Calculations on Si on Hf's site next to interstitial H in HfO2 (Pca21) (charge 0, spin 1/2, about C1 symmetry, nucleus: Hf with 7 O at 2.09 to 2.28 Å, 3.29 Å from the atom with the most spin) with DD-PBE0 on HSE06 geometries (remark: this charge is never the stable one; the electron may be partly the host's own; the isotropic part lacks core polarization) yield a ¹⁷⁷Hf isotropic hyperfine parameter a_iso of 7.34 MHz and a ¹⁷⁷Hf anisotropic hyperfine parameter b (A∥ = a + 2b) of 0.64 MHz. Calculations on the complex formed by tantalum on the hafnium site and lanthanum on the zirconium site (Ta_Hf–La_Zr) in ordered Hf₀.₅Zr₀.₅O₂ (Pc) (polar orthorhombic phase, Hf and Zr in alternate (001) planes, charge +1, spin 1/2, about C1 symmetry, nucleus: Hf with 7 O at 2.01 to 2.33 Å, 2.08 Å from the atom with the most spin) with r2SCAN on HSE06 geometries (remark: a lower, rearranged state exists; the isotropic part lacks core polarization) yield a ¹⁷⁷Hf isotropic hyperfine parameter a_iso of -20.8 MHz and a ¹⁷⁷Hf anisotropic hyperfine parameter b (A∥ = a + 2b) of -0.90 MHz. Calculations on copper on the hafnium site (Cu_Hf) in hafnon (HfO₄Si) (charge -1, spin 1, about C2v symmetry, nucleus: Hf with 8 O at 2.12 to 2.29 Å, 3.45 Å from the atom with the most spin, mean of 2 alike) with r2SCAN on HSE06 geometries (remark: hardly checked against measurements for such a metal; the isotropic part lacks core polarization) yield a ¹⁷⁷Hf isotropic hyperfine parameter a_iso of -3.91 MHz and a ¹⁷⁷Hf anisotropic hyperfine parameter b (A∥ = a + 2b) of 0.14 MHz.